DFT results

The reaction Si* + 2 BBr3(g) → [2 B in Si's place, with 2 Br adsorbed]* + SiBr4(g) at a top Si atom (originally bonded to 4 O) on a-SiO$_2$ with 1.4 free OH/nm² (1.45 nm² slab cell) was studied in rev-vdW-DF2//r²SCAN+rVV10 (remark: not checked against measurements; a state may be metastable; another Si also takes a fifth neighbour, which the equation doesn't show; one patch of a glass that a learned potential made; the site is in a strained three-membered ring; the surface is metastable, as it has a lower form), where its ΔE$_{conv}$ equals -3.19 eV.
Within r²SCAN+rVV10, the reaction Ca* + Ga(CH3)3(g) → [1 Ga in Ca's place, with 1 CH3 adsorbed]* + Ca(CH3)2(g) at a top Ca atom (originally bonded to 5 O) on clean CaO(100) surface (1.37 nm² slab cell) (remark: not checked against measurements) is found to have a ΔE$_{conv}$ of 4.22 eV.
The reaction Al* + GaCl3(g) → [1 Ga in Al's place]* + AlCl3(g) at a top Al atom (originally bonded to 3 O) on bare (0001) surface of α-Al$_2$O$_3$ (1.37 nm² slab cell) was studied in rev-vdW-DF2//r²SCAN+rVV10 (remark: not checked against measurements), where its ΔE$_{conv}$ equals 1.19 eV.
The reaction Ti* + SnCl4(g) → [1 Sn in Ti's place]* + TiCl4(g) at a top Ti atom (originally bonded to 5 O) on (110) face of rutile TiO$_2$ without adsorbates (1.15 nm² slab cell) was studied in rev-vdW-DF2//r²SCAN+rVV10 (remark: not checked against measurements; sensitive to the slab's thickness), where its ΔE$_{conv}$ equals 1.27 eV.